Calculated properties

r2SCAN meta-GGA gives neutral interstitial O in Sr4RuFeO8 in Cmmm (28-atom supercell, elemental reference states) a formation energy of 0.52 eV.

HSE06 hybrid DFT predicts that PtNi2Cu3 in P3m1 has a net magnetic moment of 0.35 μB/atom.

DFT (PBEsol) gives the (11-20) surface plane of YAgAl in P-6m2 (11.4 Å thick film) (remark: doubtful: the cells may differ in a second way, such as a distortion that only some of them made, so their differences needn't come from the stated change) a surface energy of 1.37 J/m2.

DFT (PBEsol) gives the (110) surface of wurtzite-derived Mg2SbN3 in Cmc21 (10.2 Å film) an ionization energy of 5.50 eV.

optPBE-vdW gives Co substituting for B (site 4 of 4) in B3Si in Imma (1 in 48) (remark: doubtful: it includes the strain energy of another functional's geometry) a substitution energy of 2.49 eV.

r2SCAN+rVV10 predicts that Zr3PdNi3As4 in Pm has a density of states within about 0.4 eV of the Fermi level of 0.342 states/eV per atom.

N12 predicts that a neutral Te vacancy (site 3 of 6) in Sc2Te3 in P-1 (40-atom cell, Sc-rich) (remark: doubtful: it includes the strain energy of another functional's geometry) has a formation energy of 0.72 eV.

BEEF-vdW predicts that the (110) surface plane of Zr2TiAu in P4/mmm (4.4 Å thick film) has a work function of 3.98 eV.

HSE06 hybrid DFT gives Mn substituting for Ru in B2 TiRu in Pm-3m (1 in 16) (remark: doubtful) a substitution energy of 2.53 eV.

PET-OMAD-S+D3(BJ) (machine-learned potential) predicts that Cs2TlSb in Imm2 (remark: doubtful: it relaxed to a cell whose proportions differ from the given one's by over 8%) has a formation energy of -0.38 eV/atom.

DFT (PBEsol) predicts that the (0001) surface of CrIr3 in P63/mmc (4.3 Å film) has a density of states within about 0.2 eV of the Fermi level of 1.266 states/eV per atom and a largest spin moment on one atom of 0.000 μB.

HISS gives the (110) surface plane of hafnium monosulfide in I41md (8.3 Å thick film) (remark: doubtful: it includes the strain energy of another functional's geometry) a surface energy of 1.79 J/m2.